Calculated properties

Calculations on a Si atom (bonded to 1 H at 1.50 Å and 4 O at 1.65 to 1.78 Å; bonded to the added H; 5.1 Å into the amorphous SiO2 from the other interface) at interstitial H (charge -1; 6.0 Å into the amorphous SiO2 from the interface) in a stack of SiO2 on Si(111) with HSE06 ΔSCF (remark: atoms' shifts narrowly missed their lab check; one small model of the interface; the frozen core made Si's shifts 12% too large in test molecules) yield a Si 2p core-level shift relative to the same atom in the defect-free structure of -2.00 eV.
Calculations on an ordered monolayer of the carboxylic acid C19H38O2 (R-COOH → RCOO* + H*, R = octadecyl, H* on a surface anion) on clean wz-ZnO(10-10) surface (3.98 molecules per nm², 2 per cell) with r2SCAN+rVV10 on rev-vdW-DF2 geometries (remark: this kind of calculation missed its lab check; such changes were mostly too negative) yield a WF shift vs. uncoated substrate (flat-band vacuum-level step) of -0.59 eV.
With r2SCAN meta-GGA, we obtain for interstitial C next to interstitial O in 4H-SiC (P63mc) (4H polytype, charge -1, Cs symmetry, further mode above the host's phonon bands: the highest of 2, largest on a C with 4 Si as neighbours) a harmonic wavenumber ν̃ of 1006 1/cm.
With ωB97M-V//ωB97X-D3(BJ), we obtain for the gas-phase abstraction Pt(CH3)2(cod) + NH2 → Pt(cyclo[CH2CH2CHCHCH2CHCHCH])(CH3)2 + NH3 (cod: 1,5-cyclooctadiene) an Eckart tunnelling factor κ at 100 °C for the highest TS of 4.2, an Eckart tunnelling factor κ at 200 °C for the highest TS of 2.5, an Eckart tunnelling factor κ at 300 °C for the highest TS of 1.9 and an Eckart tunnelling factor κ at 400 °C for the highest TS of 1.6.